Calculated properties

With harmonic transition-state theory on rev-vdW-DF2, we obtain for SiH4* → SiH3* + H* on Cl-precovered Ni/Si-terminated NiSi(111) (6.9 Cl/nm²) (lateral cell area: 1.16 nm²) (remark: this method missed its lab check on clean surfaces' barriers) a log10 of the forward rate constant in s⁻¹ at 200 °C of 9.0, a log10 of the forward rate constant in s⁻¹ at 300 °C of 9.6 and a log10 of the forward rate constant in s⁻¹ at 400 °C of 10.1.
Calculations on polar orthorhombic HfO2 (space group Pca2_1) with 6.25% of the cations replaced by Ba and 6.25% by Mo (σ = 0, Hf28Ba2Mo2O64 SQS (one configuration), homogeneous P reversal through P4_2/nmc) with GGA-PBEsol (remark: the same calculation in r2SCAN+rVV10 missed its lab check; the tetragonal structure is distorted; real films switch at far lower fields) yield a theoretical intrinsic coercivity from the steepest slope of the polarization-reversal path, forward of 9.6 MV/cm and an Ec,int from the path's maximum slope, backward direction of 11.1 MV/cm.
With r2SCAN-D4/SMD//B3LYP-D4, we obtain for the acid hydrolysis of the Si–Cl bond in Si(SiH3)3–Cl (a cluster model of halogen-etched silicon) by H3O⁺ in aqueous solution (4 additional explicit water molecules, 1 M etchant, associative mechanism) (remark: this method missed its lab check; probably too high, as the hydronium must stay beside the bond) a complexation free energy at 25 °C (reactant complex minus separated reactants) of 33.5 kJ/mol, a ΔG of the adduct intermediate with respect to the separate reactants at 25 °C of 49.4 kJ/mol, a ΔG(TS2, Si–Cl cleavage + 2 H transfers) vs. separated reactants at 25 °C of 49.0 kJ/mol and a Gibbs free energy change from the separated reactants to the product complex at 25 °C of 37.6 kJ/mol.
Calculations on a complex of a Mg-on-Al substitution and a vacancy on the N sublattice in 2H-AlN (charge -1, spin 1/2, about Cs symmetry, nucleus: N with 3 Al at 1.85 Å and 1 Mg at 2.07 Å, 4.87 Å from the atom with the most spin) with HSE yield an atomic p spin population ρp (PAW sphere) of 0.003 electrons.
With DD-RSH-CAM, we obtain for Si at an interstitial site in antimonselite (Sb2Se3) (remark: a further charge may be stable; a lower state may be missing; this method missed its lab check) a highest stable defect charge state of 4 e and a q_min (lowest stable charge state) of 0.00 e.
Calculations on a hydrogen adatom on molybdenum (100) with transition-state theory on r2SCAN+rVV10 (remark: this method missed its lab check on barriers; the search for paths was incomplete; the slab's magnetism may be an artefact; the prefactor is assumed, and may be tenfold off) yield a hopping rate per path in the second easiest direction at 25 °C of 2.1e+08 s⁻¹, a hopping rate per path in the second easiest direction at 100 °C of 2.1e+09 s⁻¹, a hopping rate per path in the second easiest direction at 250 °C of 3.1e+10 s⁻¹ and a hopping rate per path in the second easiest direction at 400 °C of 1.5e+11 s⁻¹.
Calculations on an O atom (bonded to 4 In at 2.13 to 2.40 Å) (the lower in coupling of 2 such) in amorphous In-Zn mixed oxide with a molar In-to-Zn ratio of 5:1 (undefected host, quenched structure no. 5) with LAK on r2SCAN geometries (remark: such values missed their lab check; a learned potential made the glass) yield a ¹⁷O quadrupolar coupling constant C_Q of 2.02 MHz.
With HSE, we obtain for a complex of Se on a lattice site and H at an interstitial site in diamond cubic Si (defect charge 0, electron spin 1/2, point symmetry close to C_3v) (remark: the cell is far too small for this state) a total hydrogen spin population of 0.00 electrons, a total selenium spin population of 0.04 electrons and a total silicon spin population of 0.95 electrons.
Calculations on the reaction TiCl4 → TiCl3* + Cl* (dissociative adsorption) on bare m-WO3(001) (lateral cell area of 1.08 nm²) with transition-state theory on RPBE//r2SCAN+rVV10 (remark: r2SCAN+rVV10 missed its lab check on barriers) yield a base-10 logarithm of the per-site rate (s⁻¹, per free site) of barrier crossing from the gas at 1 Torr and 200 °C of -10.9, a base-10 logarithm of the per-site rate (s⁻¹, per free site) of barrier crossing from the gas at 1 Torr and 300 °C of -8.9 and a base-10 logarithm of the per-site rate (s⁻¹, per free site) of barrier crossing from the gas at 1 Torr and 400 °C of -7.5.
Calculations on a regular As-As bond with added H near the interface of Al2O3 on As-terminated In0.5Ga0.5As(001) (1.2 Å into the In0.5Ga0.5As from interface 2, the lower As-terminated (001) face of In0.5Ga0.5As against Al2O3) with r²SCAN (remark: one site in one model; a lower state of another sort isn't counted; the passivant doesn't stay bonded at the defect; not checked against measurements) yield an Eb vs. free H atom (EF = EV of In0.5Ga0.5As, positive when bound) of 2.82 eV, a H binding energy relative to the gas-phase atom (positive when bound, EF midway between the VBM and CBM of In0.5Ga0.5As) of 2.73 eV and a H binding energy relative to the gas-phase atom (positive when bound, electron chemical potential at the In0.5Ga0.5As CBM) of 2.63 eV.
With binary-encounter-Bethe (BEB) theory on G0W0 levels//ωB97X-D3(BJ), we obtain for gaseous Si(NH2)(NMe2) (name: amido(dimethylamido)silicon) (remark: not checked against measurements) an electron-impact total ionization cross section (TICS) at 10 eV of 0.509 Å², an electron-impact total ionization cross section (TICS) at 12 eV of 1.44 Å², an electron-impact total ionization cross section (TICS) at 15 eV of 3.05 Å², an electron-impact total ionization cross section (TICS) at 20 eV of 6.30 Å², an electron-impact total ionization cross section (TICS) at 30 eV of 10.9 Å² and an electron-impact total ionization cross section (TICS) at 50 eV of 14.4 Å².
With HSE, we obtain for a Fe-on-Hf substitution in HfSiO4 (I4_1/amd) (global-minimum configuration found for each charge state) (remark: the supercell may bias an open shell's anisotropy; not checked against measurements) a lowest eigenvalue of the elastic dipole tensor in charge state -2, with the Fermi level at the VBM (positive for lattice expansion) of 5.6 eV, an intermediate principal value of the elastic dipole tensor (positive = expansive) for charge state -2, Fermi level at the VBM of 5.6 eV and a maximum eigenvalue of the elastic dipole tensor Pij for q = -2 and EF = E_VBM (positive = expansive) of 10.3 eV.
Calculations on Nb (Im-3m) (in tension along [111], other stresses relaxed) with r²SCAN yield an elastic modulus E in the small-strain limit of 32 GPa.
With optB88-vdW on rev-vdW-DF2 geometries, we obtain for an ordered monolayer of the amine C4H11N (R-NH2 → RNH2*, R = butyl) on bare Ta(110) surface (Γ = 5.21 molecules nm⁻², 2/cell) (remark: this kind of calculation missed its lab check; such changes were mostly too negative; noisy by about 0.05 eV) a work function change upon coating of -2.98 eV.
With DFT-LDA, we obtain for a coherent rutile TiO2/HfO2 multilayer with periodic (100) stacking (fully relaxed P2/m cell, 7/1 cation-plane repeat, ideal rutile coordinate system) (remark: not checked against measurements; the rutile cell can't hold a distortion that may lower it; functionals disagree on whether it's polar; undoped rutile TiO2 comes out much too soft) a polarization estimated from nominal ionic charges of 0.0 μC cm⁻².
Calculations on the gas-phase protolysis Mo((CH3)3CN)2Cl2 + HCOOH → Mo((CH3)3CN)2(HCOO)Cl + HCl with PBE0-D3(BJ)//ωB97X-D3(BJ) (remark: the same calculation in ωB97M-V missed its lab check on activation energies; the saddle lies below the separated products; a lower saddle may exist) yield a ΔH‡(298 K) relative to separated reactants on the singlet surface of 20.6 kJ/mol.
Calculations on Ag interstitial in a-Zr2Al2O7 (total cell charge 0, mean over cells of the lowest-energy site) with r2SCAN+rVV10 on r2SCAN geometries (remark: not checked against measurements; a learned potential made the glass; charge or spin leaves the guest in some cells) yield a solution energy with bulk silver as the reference state of 2.81 eV and an E_sol vs. isolated Ag atom of -0.36 eV.
With HSE06-D3(BJ)//r2SCAN+rVV10 with a ωB97M-V cluster correction, we obtain for the etch step (*O)3SiF + HCl(g) + NH3(g) → (*O)2SiClF + *OH + NH3(g) (HCl breaking the Si-O back bond, with NH3 as the proton's relay) on α-cristobalite SiO2(101) slab terminated by 4.9 single Si–OH groups per nm² of surface (1.63 nm² slab model) (remark: r2SCAN+rVV10 missed its lab check on barriers; a higher saddle may lie on the way; the saddle covers only a later part of the step) a saddle-point energy relative to the separated-reactant asymptote of 0.24 eV.
With HSE06-D3(BJ)//r2SCAN+rVV10, we obtain for the reaction Ga* + 3 F* + Zn(C2H5)2(g) → Ga vacancy + GaF2(C2H5)(g) + ZnF(C2H5)(g) at a top Ga atom (originally bonded to 6 F) on GaF3 (01-12) facet at its site of sixfold coordination (A = 2.01 nm² per surface cell) (remark: r2SCAN+rVV10 missed its lab check on which materials etch) an overall reaction energy, normalised to the number of atoms removed of 3.39 eV.
Calculations on Ge on Ga's site next to Li on Ga's site in wurtzite GaN (P63mc) (charge 0, spin 1/2, about Cs symmetry, nucleus: Ga with 4 N at 1.94 to 1.96 Å, 4.36 Å from the atom with the most spin, mean of 2 alike) with HSE yield a ⁶⁹Ga nuclear quadrupole coupling eQV_zz/h of 2.89 MHz, an asymmetry of the EFG tensor of 0.58, an integrated spin magnetization in the atom's Voronoi volume of 0.001 electrons, an atomic p spin population ρp (PAW sphere) of 0.001 electrons and a d-projected spin magnetization within the atom's PAW sphere of 0.001 electrons.
With RPBE//rev-vdW-DF2, we obtain for ZrBr2 on Al-terminated ZrAl3(110) with the ZrAl₃-type (D0₂₃) structure (remark: the same calculation in rev-vdW-DF2 missed its lab check) a formation energy, ΔE_form, using solid Zr, HBr gas and H2 gas as references of -3.68 eV.
Calculations on Hf(OH)3–OHf(OH)3 + H3O⁺(aq) (Hf–O acid hydrolysis, HfO2 cluster model) (reactants plus 6 explicit H2O, etchant conc. 1 M, hydrolysis route) with LC-ωPBE-D3(BJ)/SMD//B3LYP-D4 (remark: this method missed its lab check; the change with temperature is unreliable; the metal has fewer neighbors than in many solids, so may react far more easily than its film; the metal may hold too few waters; ωB97M-V's barriers on metals are below measured ones; forms with a further bridge, which can be much lower, were left out) yield a log10 of the Eyring rate constant per bond (s⁻¹) at 80 °C and 1 M etchant of 3.3 and a log10 of the Eyring rate constant per bond (s⁻¹) at 160 °C and 1 M etchant of 5.1.
Calculations on the reaction Co(tmeda)Cl* + AlH3Cl* → CoH(tmeda)Cl* + AlH2Cl* on Al/Co-terminated CoAl(110) (tmeda: tetramethylethylenediamine) with rev-vdW-DF2 (remark: this method puts whole depositions too far uphill; the program warned about an electronic state) yield a ΔE of reaction with adsorbates at infinite separation of -0.85 eV.
Calculations on the band of the Hf-N stretch of NH2 bonded to Hf (mixed with the rock of NH2 bonded to Hf and Si; one mode per cell) at the reacting site after the step N-HfCl3* + NH3 → N-HfCl2(NH2)* + HCl (earlier: HfCl4 binds at N-H and loses Cl as HCl) on β-Si3N4(0001) with 6.0 NH2/nm² and 6.0 NH/nm² (A_cell = 1.5 nm²) with rev-vdW-DF2 (remark: not checked against measurements; the product may have lower forms; less sure, as it couples to atoms that were held) yield an infrared intensity per cell for polarization perpendicular to the surface of 0.1 km/mol.